Computed values

r2SCAN meta-GGA gives CaYS2 [P63/mmc, No. 194] a unit-cell parameter a of 3.907 Å, a lattice parameter c of 13.37 Å, a volumetric mass density of 3.630 g/cm³, an average distance from each atom to its closest neighbor of 2.787 Å and a shortest interatomic distance d_min of 2.766 Å.